At the r2SCAN level, CsInP2S7 in C2 shows a r2SCAN band gap without spin-orbit coupling of 2.46 eV.
According to r2SCAN, sodium cerium yttrium sulfide (Na4CeY3S8) in R-3m has a per-atom electron population of the occupied Ce(5d) states of 1.8, a per-atom electron population of the occupied Ce(4f) states of 1.2, a normalized first moment of the occupied Ce 4f projected density of states about the VBM of -0.32 eV, a per-atom electron population of the occupied Y(4d) states of 1.7, a per-atom electron population of the occupied S(3p) states of 4.9 and a normalized first moment of the occupied S 3p projected density of states about the VBM of -3.43 eV.
According to r2SCAN+U, Ba6ZnMn2Cl6F12 in P-3 has an average net Bader charge per Ba atom of 1.70 e, an average net Bader charge per Zn atom of 1.23 e, an average net Bader charge per Mn atom of 1.63 e, an average net Bader charge per Cl atom of -0.75 e and an average net Bader charge per F atom of -0.85 e.
At the r2SCAN level, K2(OH)Cl in P21/m shows a per-atom electron population of the occupied Cl(3p) states of 5.8 and a normalized first moment of the occupied Cl 3p projected density of states about the VBM of -1.61 eV.
At the r2SCAN level, nickel aluminum silicide (Ni4AlSi2) in P21/m shows an average net Bader charge per Ni atom of -0.70 e, an average net Bader charge per Al atom of 1.95 e and an average net Bader charge per Si atom of 0.42 e.
According to r2SCAN+rVV10, Rb2U3Po6 in C2/m has a D(E_F) with spin-orbit interaction of 0.35 per eV per atom.
According to r2SCAN+U, Ni3(SeO3)3·H2O in P-1 has a per-atom electron population of the occupied O(2p) states of 5.0 and a normalized first moment of the occupied O 2p projected density of states about the VBM of -3.31 eV.
At the r2SCAN+rVV10 level, mercury palladium chloride (HgPdCl6) in P-31c shows an effective mass of holes in the a–b plane of 2.3 m0 and a hole effective mass along the c axis of 1.9 m0.
According to r2SCAN + SOC, Ba4N2ICl in R-3m has a valence-band spin splitting of 0.00 meV, a valence-band spin-splitting constant of 0.00 eV Å, a conduction-band spin splitting Δ_c of 0.00 meV and a spin-splitting parameter α of the conduction band of 0.00 eV Å.
At the r2SCAN level, TaCuSn2 in P4/nmm shows a CIE 1976 lightness of 79, a redness (a*) of -1, a b* (CIELAB color) of 1 and a C* value in CIELAB color space of 1.
At the r2SCAN+rVV10 level, SrBi3O4I3 in I4mm shows a formation energy per atom of -1.5 eV per atom.
According to r2SCAN, scandium molybdenum silicide (Sc4MoSi3) in I4/mcm has a CIE 1976 lightness of 74, a redness (a*) of 2, a b* (CIELAB color) of 0.00 and a C* value in CIELAB color space of 2.
At the r2SCAN+U+rVV10 level, Na4NiI6F in Cm shows an effective electron mass at 18° to the c direction of 16 m0.
According to r2SCAN+rVV10, rubidium potassium protactinium bromide (RbKPaBr6) in P-31c has an average net Bader charge per Rb atom of 0.87 e, an average net Bader charge per K atom of 0.85 e, an average net Bader charge per Pa atom of 2.34 e and an average net Bader charge per Br atom of -0.68 e.
At the r2SCAN level, intermetallic CaZrZn in I4/mmm (remark: elastically unstable) shows a stiffness matrix element C11 of 76.3 GPa, a stiffness matrix element C12 of 20.9 GPa, a stiffness matrix element C13 of 26.0 GPa, a stiffness matrix element C33 of 86.2 GPa, a stiffness matrix element C44 of -29.9 GPa and a stiffness matrix element C66 of 27.6 GPa.
According to r2SCAN, intermetallic Zr2Fe3Co in P63/mmc has an average net Bader charge per Zr atom of 1.33 e, an average net Bader charge per Fe atom of -0.60 e and an average net Bader charge per Co atom of -0.87 e.